Computed values

| crystal | symmetry | case | method | remark | a_iso(⁷³Ge) [MHz] | uniaxial part (A∥ − A_iso)/2 of the Ge-73 hyperfine tensor [MHz] |
|---|---|---|---|---|---|---|
| zincblende SiGe | - | phosphorus incorporated on the silicon sublattice adjacent to a vacant silicon site, an ordered alloy, charge 0, spin 1/2, about C1 symmetry, nucleus: Ge with 3 Si at 2.40 to 2.41 Å, with the most spin | r2SCAN on HSE06 geometries | the ground state is unsure; the isotropic part lacks core polarization | -167 | -18.3 |
| Ge | - | monovacancy adjacent to a monovacancy, at the measured lattice, charge -2, spin 1, about C2h symmetry, nucleus: Ge with 3 Ge at 2.49 to 2.51 Å, 3.35 Å from the atom with the most spin, mean of 2 alike | PBEsol on HSE06 geometries | the ground state is unsure; probably depends on the cell's size; the isotropic part lacks core polarization | -28.9 | -0.75 |
| rutile GeO2 | P42/mnm | vacancy of Ge next to interstitial H, charge -2, spin 1/2, about Cs symmetry, nucleus: Ge with 6 O at 1.76 to 1.97 Å, 1.91 Å from the atom with the most spin | r2SCAN on HSE06 geometries | the isotropic part lacks core polarization | 10.6 | 0.34 |